{"formula": "an isolated pair of neutral C and Mn atoms", "case": "lowest electronic state found, spin-unrestricted", "xc": "scalar-relativistic r2SCAN", "difference between the numbers of majority- and minority-spin electrons at 1.4 Å": 3}
{"formula": "oxygen vacancy near the a-HfO2/a-In2O3 interface", "case": "5.4 Å into the amorphous HfO2 from interface 1, total charge 0, reaction: the O vacancy + H2 → 2 H on its cations", "xc": "r²SCAN", "remark": "one path at one site in one model; may include a change elsewhere in the stack; not checked against measurements", "formation energy of the final state from the neutral site and gas-phase H2 [eV]": -1.25}
{"formula": "β-phase Si3N4 (0001) surface with areal densities of 6.0 NH2/nm² and 6.0 NH/nm²", "case": "band of the Mo-C stretch of C bonded to Mo and O (the higher in wavenumber of 2 such; one mode per cell) at the reacting site after the step Mo(CO)6 → Mo(CO)5* + CO, simulation cell of 1.5 nm²", "xc": "PBEsol", "remark": "the product may have lower forms", "mean bond length ⟨r⟩ of the stretching bonds [angstrom]": 1.966}
{"formula": "interstitial Ir in a-SiCN:H with 39 at.% H", "case": "in charge state +3, EF = (E_VBM + E_CBM)/2, averaged over the most favourable site per cell", "xc": "PBEsol on r2SCAN geometries", "remark": "not checked against measurements; the glass is a bond-switching model; the glass settled further in some cells", "solution energy referenced to bulk Ir [eV]": 6.57, "solution energy relative to a free iridium atom [eV]": -1.80}
{"formula": "isolated Be⁰–Cu⁰ atom pair", "case": "lowest electronic state found, relative to the separated-atom limit", "xc": "scalar-relativistic Hartree-Fock", "remark": "not checked against measurements", "energy relative to the separated atoms at R = 0.35 Å [eV]": 652.9, "energy relative to the separated atoms at R = 0.4 Å [eV]": 466.7, "energy relative to the separated atoms at R = 0.45 Å [eV]": 343.9, "energy relative to the separated atoms at R = 0.5 Å [eV]": 257.1, "energy relative to the separated atoms at R = 0.6 Å [eV]": 145.4, "energy relative to the separated atoms at R = 0.7 Å [eV]": 83.76}
{"formula": "gaseous RuHF2", "case": "name: difluorohydridoruthenium", "xc": "binary-encounter-Bethe (BEB) theory on Hartree-Fock orbitals with an ωB97M-V threshold", "remark": "not checked against measurements; Hartree-Fock's electronic state may differ from DFT's", "peak electron-impact total ionization cross section (TICS) [Å²]": 6.53, "electron energy at which the ionization cross section peaks [eV]": 106}
{"formula": "*MoCl5 → *MoCl4 + *Cl on Mo(110) predosed with oxygen to 10.7 atoms nm⁻²", "case": "A = 1.12 nm²", "xc": "r2SCAN+rVV10//rev-vdW-DF2", "remark": "the same calculation in rev-vdW-DF2 missed its lab check on clean surfaces' barriers; the layer has a lower arrangement that the search missed; the layer rearranges into a higher form than its reference, and a lower one may exist; further bonds break past the saddle", "ETS − E(gas-phase reactant) [eV]": -2.53}
{"formula": "P in place of one Rh atom 1.8 Å below the Rh(100) surface", "xc": "BEEF-vdW on rescaled rev-vdW-DF2 geometries", "remark": "the same calculation in rev-vdW-DF2 missed its lab check on pure metals; metastable, as the impurity lies lower away from the site", "E_subst for P replacing Rh, with μ(P) = E(PH3, gas) − (3/2)E(H2, gas) and μ(Rh) = E(solid Rh) per atom [eV]": -0.67, "energy of segregation from the corresponding site 3.7 Å deep to this site (negative if favorable) [eV]": -0.46}
{"formula": "peroxide-type STH defect (q = +2) in a-InGaZnO4 (low density, 5.53 g cm⁻³)", "case": "on atoms within a few Å of an O site at the VBM, initially bonded to Zn (1.89 Å), Zn (1.91 Å) and In (2.13 Å), EF at the CBM, relative to the defect-free film", "xc": "r²SCAN", "remark": "a learned potential made the glass; not checked against measurements, and a related check on crystals missed; one site in one model; the holes would rather be in the valence band", "E_f (q = +2) [eV]": 3.31}
{"formula": "Y vacancy on Al-terminated D019 Al3Y(10-11)", "case": "ideal bulk truncation, energetically most favorable termination", "xc": "PBEsol", "remark": "not checked against measurements; its lowest form is Al vacancy plus Al on Y's site; this ideal face wouldn't be stable in equilibrium", "effective formation energy, measured from the perfectly stoichiometric bulk crystal at 300 °C [eV]": 0.54}
{"formula": "clean tungsten (110) surface", "case": "reaction [C5H4N]* + Hf(MeCp)2Me(OMe) → Me* + [C5H4N]Hf(MeCp)2(OMe)* (Hf(MeCp)2Me(OMe) = methoxo(methyl)bis(methylcyclopentadienyl)hafnium) at a full inhibitor layer of pyridine (bound by pyridine → C5H4N* + ½ H2; 4.7 per nm²), less one molecule per cell,, supercell area of 1.48 nm²", "xc": "optB88-vdW//r2SCAN+rVV10", "remark": "not checked against measurements", "ΔEr for forming the adsorbed products from the non-interacting reactants [eV]": -0.03}
{"formula": "InGaZnO4 (R3m) with Mg on 25% of the Zn sites (3.1×10²¹ cm⁻³)", "case": "crystal with Ga and Zn in separate layers, periodic array of neutral dopants, at the undoped r2SCAN lattice, no spin-orbit coupling", "xc": "HSE06 on r2SCAN geometries", "remark": "not checked against measurements", "doping-induced shift of the lowest sublevel of the split valence band edge [eV]": -0.438, "Bloch spectral weight of the lowest level of the split VBM [%]": 8, "energy of the second-lowest VBM-derived level in the doped crystal relative to the undoped VBM [eV]": -0.154, "spectral weight of the second-lowest sublevel of the split valence band edge [%]": 78}